Calculated properties

- PdPtSrO6 in P312, (11-20)-oriented surface, thickness t = 7.8 Å: r²SCAN+rVV10 density of states within about 0.2 eV of the Fermi energy 0.908 states/eV per atom
- Pt3Mg5 in I4/mcm, (101)-oriented surface, thickness t = 7.0 Å: LDA (remark: doubtful) density of states within about 0.2 eV of the Fermi energy 0.356 states/eV per atom
- PdMgCa, film with its surfaces parallel to the (100) planes, ≈14 Å thick, Mg → Sn substitution at the outermost Mg sites: HSE06 (remark: doubtful) density of states within about 0.2 eV of the Fermi energy 0.370 states/eV per atom
- TaHfSe2Te2 in P2/m, 2D form, 3 monolayers: HSEsol density of states within about 0.2 eV of the Fermi energy 0.373 states/eV per atom
- AgPt2Ru3 in Cm: mBEEF density of states within about 0.2 eV of the Fermi energy 1.051 states/eV per atom
- AgGeSeS2 in C2/m: LDA density of states within about 0.2 eV of the Fermi energy 0.542 states/eV per atom
- TaCrB4 in P6/mmm, (11-20) surface, 7.6 Å film: PBEsol density of states within about 0.2 eV of the Fermi energy 0.501 states/eV per atom, spin polarization near the Fermi level 22.73 %, maximum local spin moment 0.675 μB
- TaPt2Ni in Pmmn: SG4 density of states within about 0.2 eV of the Fermi energy 0.515 states/eV per atom
- YZnSn2 in P4/nmm, (100) surface, 6.5 Å film: OFR2 density of states within about 0.2 eV of the Fermi energy 0.673 states/eV per atom
- Ti6Ni7 in R-3m, (10-11) surface, 12.1 Å film: LDA density of states within about 0.2 eV of the Fermi energy 1.380 states/eV per atom
- cobalt digermanide in I4/mcm, (101)-oriented surface, thickness t = 7.5 Å: BLYP density of states within about 0.2 eV of the Fermi energy 0.576 states/eV per atom
- GaIr2Ca2 in Immm, (100)-oriented surface, thickness t = 6.0 Å: TM (remark: doubtful) density of states within about 0.2 eV of the Fermi energy 0.722 states/eV per atom
- Al3Mn, film with its surfaces parallel to the (100) planes, ≈9 Å thick, Al → In substitution at the outermost Al sites: LDA (remark: doubtful) density of states within about 0.2 eV of the Fermi energy 0.542 states/eV per atom, spin polarization near the Fermi level -13.89 %, maximum local spin moment 3.099 μB
- titanium monoselenide in Pnma, (110)-oriented surface, thickness t = 6.0 Å: r²SCAN+SOC density of states within about 0.2 eV of the Fermi energy 0.687 states/eV per atom
- RhTiSi in Pnma, (100)-oriented surface, thickness t = 9.3 Å: r²SCAN+SOC density of states within about 0.2 eV of the Fermi energy 0.622 states/eV per atom
- terbium diboride, film with its surfaces parallel to the (11-20) planes, slab thickness of about 8 Å: PBEsol density of states within about 0.2 eV of the Fermi energy 1.980 states/eV per atom, spin polarization near the Fermi level -82.07 %, maximum local spin moment 6.058 μB
- Al5Ni2Rh2Ir in P4/mmm, (110)-oriented surface, thickness t = 8.3 Å: r2SCAN density of states within about 0.2 eV of the Fermi energy 0.428 states/eV per atom
- La2Rh in R-3m, (11-20) surface, 4.2 Å film: r²SCAN+SOC density of states within about 0.2 eV of the Fermi energy 1.474 states/eV per atom
- PtRu6 in C2/m: HSE06 density of states within about 0.2 eV of the Fermi energy 0.747 states/eV per atom
- Ta2CrS5Se in Cm: r²SCAN+D3(BJ) density of states within about 0.2 eV of the Fermi energy 0.357 states/eV per atom, spin polarization near the Fermi level -100 %, maximum local spin moment 2.256 μB
- Pd8Nb in I4/mmm, (100)-oriented surface, thickness t = 16.5 Å: r2SCAN density of states within about 0.2 eV of the Fermi energy 0.834 states/eV per atom
- Sc3SiSe, film with its surfaces parallel to the (100) planes, film thickness ~15 Å, plane indexed on the ordered lattice: r2SCAN density of states within about 0.2 eV of the Fermi energy 0.897 states/eV per atom
- BaIr4Si4 in I4/m: r2SCAN density of states within about 0.2 eV of the Fermi energy 0.298 states/eV per atom
- Ta2RuPt in C2/m, (001) surface, 9.7 Å film: HISS+SOC density of states within about 0.2 eV of the Fermi energy 0.487 states/eV per atom
- In2PdSc in Cmcm, (001)-oriented surface, thickness t = 10.9 Å: r2SCAN density of states within about 0.2 eV of the Fermi energy 0.569 states/eV per atom
- Au2Zn3 in Fdd2, (100) surface, 9.2 Å film: AM05 density of states within about 0.2 eV of the Fermi energy 0.301 states/eV per atom
- Cu4PtCo in P-3m1, (11-20)-oriented surface, thickness t = 7.8 Å: PBEsol density of states within about 0.2 eV of the Fermi energy 0.714 states/eV per atom, spin polarization near the Fermi level -36.32 %, maximum local spin moment 1.796 μB
- YScAsTe in R3m, (11-20) surface, 10.0 Å film: optPBE-vdW density of states within about 0.2 eV of the Fermi energy 0.419 states/eV per atom
- Sn2Ni4Sr in I4/mcm, (101)-oriented surface, thickness t = 8.2 Å: r2SCAN density of states within about 0.2 eV of the Fermi energy 0.719 states/eV per atom
- hexagonal Laves phase ReBe2, (10-10)-oriented surface, thickness t = 11.3 Å: PBEsol+SOC density of states within about 0.2 eV of the Fermi energy 0.463 states/eV per atom
- Sc2Sb in P4/nmm: r²SCAN+SOC density of states within about 0.2 eV of the Fermi energy 0.851 states/eV per atom
- V2Ta2CN3 in P3m1, (11-20)-oriented surface, thickness t = 4.7 Å: r2SCAN density of states within about 0.2 eV of the Fermi energy 0.415 states/eV per atom